Simulation summary

indium gallium oxide (amorphous, 1 In per 2 Ga), O atom (neighbours Ga at 1.77 Å (which has 4 O), In at 2.13 Å (4 O), In at 2.14 Å (6 O); 2.95 Å from the defect) at an O vacancy (charge 0; the missing O was bonded to 3 Ga; nearest metals Ga at 1.5 Å, In at 2.2 Å, Ga at 2.8 Å, Ga at 2.9 Å and Ga at 3.4 Å) / r²SCAN (remark: such values missed their lab check; a learned potential made the glass) / ¹⁷O C_Q: 4.40 MHz / EFG tensor asymmetry: 0.70
gallium zinc oxide (amorphous, 1 Ga per 2 Zn), Zn atom (bonded to 4 O; 3.87 Å from the defect) at an O vacancy holding one H (charge -1; as H on metal; the missing O was bonded to 3 Ga; nearest metals Ga at 1.5 Å, Ga at 1.9 Å, Ga at 2.0 Å, Zn at 2.5 Å and Zn at 3.4 Å) / LAK on r2SCAN geometries (remark: such values missed their lab check; a learned potential made the glass; it may ionize in a larger cell; metals trap two of the electrons, and in HSE06 such forms are almost never as stable as charge +1) / ⁶⁷Zn quadrupole coupling C_Q (eQV_zz/h): -13.0 MHz
interstitial Si near the interface of Si4O5N2 on Si(001), 1.2 Å into the Si from interface 1, bonded to 1 N + 1 O + 1 Si at charge +2, bonded to 1 N + 3 Si at charge 0 / HSE (remark: one site in one model; a metastable level; this method missed its lab check) / vertical transition level relative to the Si valence band maximum, q = +1 → 0: 0.40 eV / E(q = 0, geometry of q = +1) − E(q = 0, relaxed geometry): 0.09 eV / vertical transition level relative to the Si valence band maximum, q = 0 → +1: 0.21 eV / E(q = +1, geometry of q = 0) − E(q = +1, relaxed geometry): 0.09 eV / mass-weighted distortion ΔQ (+1/0): 1.1 amu^½ Å
antipolar orthorhombic (Pbca) HfO₂ doped with 12.5 cat.% Ce, epitaxial constraint: polar phase (111), biaxial strain -2%, orientation of lowest energy for this phase, 1 SQS, Hf₂₈Ce₄O₆₄ / r2SCAN+rVV10 / mean qB(Ce): 2.41 e / mean qB(Hf): 2.73 e / mean qB(O): -1.34 e
GeSe in the amorphous state, one He atom, at one cell's bottleneck, in a ring of 11 Ge and 5 Se atoms, centred 2.15 Å from the nearest atom of the undisturbed glass, closest contact He to Se 2.54 Å / transition-state theory on r2SCAN+rVV10 (remark: not checked against measurements; a learned potential made the glass; uncertain by an order of magnitude or more; a real film may be far more permeable) / log_10 of the 25 °C dilute-gas permeability through that cell, expressed in mol s⁻¹ m⁻¹ Pa⁻¹: -24.7 / log_10 of the 200 °C dilute-gas permeability through that cell, expressed in mol s⁻¹ m⁻¹ Pa⁻¹: -20.5 / log_10 of the 400 °C dilute-gas permeability through that cell, expressed in mol s⁻¹ m⁻¹ Pa⁻¹: -18.4
solid Al(C9H15O2)3 (C9H15O2 has SMILES CCCCC(C(C)=O)=C(C)[O-]), molecular crystal, space group P-1, 2 formula units per primitive cell, hypothetical packing copied from the Co analogue / r2SCAN+rVV10//rev-vdW-DF2 (remark: the same calculation in rev-vdW-DF2 missed its lab check on differences between like compounds) / magnitude of the static lattice energy (vibrations neglected): 207.4 kJ/mol / molar enthalpy of sublimation at T = 298 K, taken as the electronic sublimation energy minus 2RT: 202.5 kJ/mol
C-on-Si substitutional center near the interface of SiO₂ with the polar basal planes of 4H-SiC, 0.9 Å into the amorphous SiO2 from interface 2, the C face, (000-1), of 4H-SiC against SiO2, at a site bonded to 1 C + 3 O, Fermi level at the VBM of 4H-SiC, against graphite and Si / HISS (remark: one site in one model; not checked against measurements) / formation energy of the defect with charge q = 0: 5.26 eV / formation energy of the defect with charge q = -1: 10.84 eV / formation energy of the defect with charge q = -2: 15.16 eV
F on O's site in amorphous InGaZnO4 of low density (5.53 g/cm³), mean over 4 sites with 1 In + 1 Ga + 1 Zn around the defect's anion, Fermi level at the conduction band minimum, against ½F2 and ½O2 / HSE (remark: a learned potential made the glass; not checked against measurements) / formation energy at charge +1: -0.42 eV
the gas-phase oxidative addition RhCl3 + CH3CH2I → Rh(C2H5)Cl3I / transition-state theory with Eckart tunneling on r2SCAN-D4//ωB97X-D3(BJ) (remark: the same calculation in ωB97M-V missed its lab check on rates; a ground state's spin is unsure; needs a change of spin, so may be far slower; another path, which needs no crossing of spins, may set the rate; may be far slower at low pressure; backside and radical paths weren't searched) / log10 of the triplet-channel high-pressure limiting rate coefficient in cm³ molecule⁻¹ s⁻¹ at 100 °C: -11.1 / log10 of the triplet-channel high-pressure limiting rate coefficient in cm³ molecule⁻¹ s⁻¹ at 200 °C: -11.7 / log10 of the triplet-channel high-pressure limiting rate coefficient in cm³ molecule⁻¹ s⁻¹ at 300 °C: -12.1 / log10 of the triplet-channel high-pressure limiting rate coefficient in cm³ molecule⁻¹ s⁻¹ at 400 °C: -12.4
neutral aqueous hydrolysis of Ge(SiH₃)(OH)₂–SiH₃ (a cluster mimicking SiGe) at the Ge–Si bond, no further explicit waters, etchant at 1 mol/L, direct path with no adduct / LC-ωPBE-D3(BJ)/SMD//B3LYP-D4 (remark: this method missed its lab check; ωB97M-V's barriers for Ge and SiGe are far above those from measured etch rates) / effective activation Gibbs energy at 25 °C (maximum rise above the lowest preceding minimum, reactants included): 195.0 kJ/mol / lg(k/s⁻¹) per bond from Eyring theory in pure H2O at 25 °C: -21.4
Br-covered Rh(100) at a coverage of 0.9 Br atoms/nm², starting from the clean surface, surface unit cell of 1.15 nm² / RPBE//r2SCAN+rVV10 (remark: r2SCAN+rVV10 missed its lab check on level shifts) / Φ: 4.79 eV / Φ(modified) − Φ(unmodified): -0.13 eV
neutral hydrolysis in water of the Si–C linkage in SiF₃–C₆H₅ (cluster model of a low-k film as made or after plasma exposure), associative mechanism, in pure water, 3 extra water molecules treated explicitly / ωB97M-V/SMD//B3LYP-D4 (remark: this method missed its lab check; the change with temperature is unreliable) / effective activation Gibbs energy at 80 °C (maximum rise above the lowest preceding minimum, reactants included): 130.4 kJ/mol / lg(k/s⁻¹) per bond from Eyring theory in pure H2O at 80 °C: -6.4 / effective activation Gibbs energy at 160 °C (maximum rise above the lowest preceding minimum, reactants included): 143.4 kJ/mol / lg(k/s⁻¹) per bond from Eyring theory in pure H2O at 160 °C: -4.3
protonolysis reaction Si(OCH₃)(OH)₃(g) + H₂O(g) → Si(OH)₄(g) + CH₃OH(g) / ωB97M-V//ωB97X-D3(BJ) (remark: this method missed its lab check on activation energies) / activation enthalpy ΔH‡ at 298 K for the singlet pathway from isolated reactants: 72.1 kJ/mol
bare monoclinic HfO2(-111), reaction TiCl4 → TiCl3* + Cl* (dissociative adsorption), 1.31 nm² cell / transition-state theory on rev-vdW-DF2//r2SCAN+rVV10 (remark: r2SCAN+rVV10 missed its lab check on barriers) / log10 of the first-order rate constant in s⁻¹ for barrier crossing from the adsorbed state at 100 °C: 6.9 / log10 of the first-order rate constant in s⁻¹ for barrier crossing from the adsorbed state at 200 °C: 8.1 / log10 of the first-order rate constant in s⁻¹ for barrier crossing from the adsorbed state at 300 °C: 8.8 / log10 of the first-order rate constant in s⁻¹ for barrier crossing from the adsorbed state at 400 °C: 9.3
Al_Ga with added H near the a-Al₂O₃/a-InGaZnO₄ interface, 2.6 Å from interface 2 on the amorphous InGaZnO₄ side / r²SCAN (remark: one site in one model; not checked against measurements) / passivation reaction energy at the midgap Fermi level of amorphous InGaZnO₄, chemical potential set by H₂ molecules (negative if exothermic): -1.77 eV
Ti₂AlN in P6₃/mmc, MAX-phase structure under uniaxial tensile stress along [21̄1̄0], lateral and shear stresses relaxed to zero / r²SCAN (remark: past the first instability in r2SCAN) / lateral strain in the [0001] direction at 20% elongation: -4.7 % / lateral strain in the [0001] direction at 22.5% elongation: -5.1 % / lateral strain in the [0001] direction at 25% elongation: -5.8 % / lateral strain in the [0001] direction at 26.2% elongation: -6.2 %
alpha-aluminum(III) oxide in R3̄c, Be_Al, net spin moment: 3 μB for charge +2, 2 μB for charge +1 / DD-r2SCAN (remark: the spin is unsure; the carrier changes its orbital on the way; such barriers missed their lab check, and real ones can be far lower) / classical hole-capture energy barrier from the crossing of the configuration-coordinate curves, initial charge +1: 0.00 eV / Marcus barrier for valence-band hole capture by the +1 charge state: 0.00 eV
indium gallium oxide (amorphous, 3 In per 1 Ga), In atom (with a share of the trapped electrons; neighbours O at 2.07, 2.10, 2.11 and 2.54 Å; nearest metal Ga at 2.67 Å; 1.87 Å from the defect) at an O vacancy holding one H (charge -1; as H on metal; the missing O was bonded to 3 In and 1 Ga; nearest metals Ga at 1.7 Å, In at 1.9 Å, In at 2.4 Å, In at 2.5 Å and In at 3.6 Å) / LAK on r2SCAN geometries (remark: such values missed their lab check, which had only other elements; a learned potential made the glass; it may ionize in a larger cell; metals trap two of the electrons, and in HSE06 such forms are almost never as stable as charge +1) / ¹¹⁵In C_Q: 287 MHz / EFG tensor asymmetry: 0.60
interstitial Co in amorphous Al₂SiO₅, net charge +2, mean of the cells / DD-PBE0 on r2SCAN geometries (remark: not checked against measurements; a learned potential made the glass) / barrier for 10 Å migration out of its deepest site: 2.49 eV
layered hexagonal (held flat) AlN with Mg on 12.5% of the cation sites and Hf on 12.5% of the cation sites, with the dopants confined to every second basal plane, σ = 0, Al₃₆Mg₆Hf₆N₄₈ supercell / HSE06 on r2SCAN+rVV10 geometries (remark: this method missed its lab check) / calculated Eg (counting any defect levels): 2.70 eV
interstitial chlorine in amorphous indium gallium zinc oxide (In:Ga:Zn = 1:4:1) / HISS (remark: a learned potential made the glass; not checked against measurements; a lower hop is often missed; one hop doesn't show how mobile it is) / SD of the lowest hop barrier over sites, Cl hopping at charge -1: 0.67 eV
O interstitial near the amorphous SiO₂/amorphous InGaZnO₄ interface, 4.7 Å inside amorphous InGaZnO₄ from interface 1, coordinated by 1 In, 1 O and 1 Zn in the +2 charge state and by 1 Ga, 1 In and 1 Zn in the -2 state / TASK (remark: one site in one model; shallow levels aren't counted; its depth differs with its charge) / q(EF = E_VBM), a-InGaZnO₄: 1 e / stable charge state at the CBM of amorphous InGaZnO₄: -2 e
oxygen at a Σ5 (001) twist grain boundary in face-centered cubic iridium, segregant areal density 1.35 nm^-2 / GGA-PBEsol (remark: the same calculation in r2SCAN missed its lab check) / segregation energy at the most stable site, relative to the most stable site in bulk Ir (negative = bound): -1.49 eV
zircon (ZrSiO₄), La_Zr–P_Si, lowest-energy configuration for each charge state / HSEsol (remark: not checked against measurements) / min eig(Pij), elastic dipole tensor, q = -2, EF − E_VBM = 0 (positive for expansion): 28.2 eV / middle principal elastic dipole moment at charge -2, Fermi level at VBM (sign convention: positive expands the crystal): 31.8 eV / maximum principal elastic dipole, charge -2, EF − E_VBM = 0 (positive for expansion): 40.4 eV